r2SCAN meta-GGA run on SrCdO₂ (R3̄m) finished: formation energy from the elements = -2.12 eV per atom
RPA@r2SCAN run on Co4Nb3V (I4/mmm) finished: formation energy from the elements = 0.00 eV per atom